When In(OH)F2 [Cc] is calculated with r2SCAN+rVV10, the atomic volume is 11.1 A^3/atom. When Mn2FeZn [P4/nmm, #129] is calculated with DFT-r2SCAN, the magnetic moment per atom is 0.00 μB per atom. When Ca4PtAu2Pb [I4/mmm] is calculated with DFT-r2SCAN, the magnetic moment per atom is 0.00 μB per atom. When Nb3Ni4Sb4 [P-43m, #215] is calculated with DFT-PBE, the atomic volume is 19.3 A^3/atom.